Simulation summary

Calculations on a freestanding (100) thin film (t = 0.64 nm) of dimolybdenum nitride (Mo2N) (space group I4_1/amd, No. 141) (thickness 3 ML, temperature 300 K, current direction [010]) with PBEsol + non-self-consistent spin-orbit coupling on rescaled r²SCAN geometries (remark: not checked against measurements) yield a ballistic-limit G/W of 5.63 G₀/nm, an area-normalized ballistic conductance of 0.687 ×10¹⁵ S/m², an area-normalized ballistic conductance relative to bulk of 0.730 and a bulk-normalized conductivity (CRTA, same τ as bulk) of 0.680.
With PBEsol on rescaled r²SCAN geometries, we obtain for a freestanding (100) thin film (t = 0.77 nm) of iridium (Ir) (space group Fm-3m, No. 225) (4 atomic planes, ordered array of 6.7 O adatoms per nm² on the upper surface, at 300 K, current flow in the [001] direction) (remark: not checked against measurements) a ballistic-limit G/W (chemical potential shift Δμ = -0.2 eV) of 15.4 G₀/nm, a ballistic-limit G/W (chemical potential shift Δμ = -0.1 eV) of 15.1 G₀/nm, a ballistic-limit G/W (chemical potential shift Δμ = +0.1 eV) of 14.0 G₀/nm and a ballistic-limit G/W (chemical potential shift Δμ = +0.2 eV) of 13.8 G₀/nm.